Simulation summary

At the r²SCAN+rVV10 level, the (20-1) surface of LaAgZnAs2 in P2/m shows an E_surf of 0.65 J/m2. At the r²SCAN+U level, LaCrO3 in Pnma shows an exothermicity of the reaction with ice of 0.08 eV per molecule.